Simulation summary

When the nitrogen–vacancy pair (NSi–VSi) in Si (silicon) (global-minimum configuration found for each charge state) is calculated with r²SCAN, the V_rel (q = +1, EF = VBM) is -27.9 Å^3, the relaxation volume for q = +1, EF at the CBM is -30.7 Å^3, the dE_f/dε_∥ ((001) biaxial strain, tension positive, charge state +1, EF = E_VBM) is 214 meV/%, the dE_f/dε for uniaxial stress ∥ [110] (ε > 0 in tension, q = +1, EF = E_VBM, min. over orientations) is 3 meV/% and the upper limit over orientations of the formation energy vs. tensile strain slope, uniaxial stress along [110], charge +1, Fermi energy at the valence band edge is 197 meV/%.

When a fluorine–fluorine defect pair (F_O–F_i) in cubic indium oxide (global-minimum configuration found for each charge state) is calculated with HSE (remark: not checked against measurements), the relaxation volume of the defect with charge 0 is 7.5 Å^3, the min. slope of formation energy vs. (001) biaxial tensile strain across orientational variants of the defect, charge 0 is -106 meV/%, the maximum dE_f/dε over defect orientations for biaxial tensile strain in the (001) plane, charge state 0 is -68 meV/%, the strain sensitivity of the defect formation energy under [110] uniaxial tensile stress, signed minimum over orientations (q = 0) is -61 meV/% and the highest slope of formation energy vs. tensile strain among defect orientations, uniaxial stress along [110], charge 0 is 3 meV/%.

When a nitrogen–nitrogen defect pair (NO–NO) in monoclinic InGaZnO4 (IGZO) in P2/m (cation-ordered cell, minimum-energy defect configuration for every charge state) is calculated with HSE (remark: not checked against measurements), the V_rel (q = +1, EF = VBM) is 4.7 Å^3 and the relaxation volume for q = +1, EF at the CBM is 8.4 Å^3.

When copper substituting for zirconium (CuZr) in monoclinic zirconia in P21/c (global-minimum configuration found for each charge state) is calculated with DD-r2SCAN (remark: not checked against measurements), the V_rel (q = -2, EF = VBM) is 2.4 Å^3 and the relaxation volume for q = -2, EF at the CBM is 1.8 Å^3.

We ran r²SCAN on an oxygen–hydrogen defect pair (O_C–H_i) in 4H-silicon carbide in P63mc (global-minimum configuration found for each charge state) (remark: not checked against measurements) and found that its V_rel (q = +1, EF = VBM) is 3.6 Å^3, its relaxation volume for q = +1, EF at the CBM is 3.9 Å^3, its dE_f/dε_∥ ((001) biaxial strain, tension positive, charge state +1, EF = E_VBM) is -144 meV/%, its dE_f/dε for uniaxial stress ∥ [100] (ε > 0 in tension, q = +1, EF = E_VBM, min. over orientations) is -155 meV/% and its upper limit over orientations of the formation energy vs. tensile strain slope, uniaxial stress along [100], charge +1, Fermi energy at the valence band edge is 4 meV/%.

We ran r²SCAN on C trapped at a vacancy of Si in IrSi in Pnma (C next to 4 Ir) (remark: rough, from a coarse k-mesh) and found that its trace of the relaxation volume tensor is -2.8 Å^3.

We ran GGA-PBEsol on Ga on Al's site in theta-CuAl2 in I4/mcm (remark: not checked against measurements) and found that its trace of the relaxation volume tensor is 0.4 Å^3, its rate of change of formation energy with (001) in-plane biaxial tensile strain is -3 meV/% and its strain derivative of the defect formation energy under uniaxial tension along [100] is -1 meV/%.

When iridium substituting for aluminum (IrAl) in AlN (aluminum nitride) (global-minimum configuration found for each charge state) is calculated with r²SCAN (remark: not checked against measurements), the V_rel (q = +1, EF = VBM) is 4.7 Å^3, the relaxation volume for q = +1, EF at the CBM is 11.4 Å^3, the dE_f/dε_∥ ((001) biaxial strain, tension positive, charge state +1, EF = E_VBM) is -81 meV/%, the dE_f/dε for uniaxial stress ∥ [100] (ε > 0 in tension, q = +1, EF = E_VBM, min. over orientations) is -49 meV/% and the upper limit over orientations of the formation energy vs. tensile strain slope, uniaxial stress along [100], charge +1, Fermi energy at the valence band edge is 12 meV/%.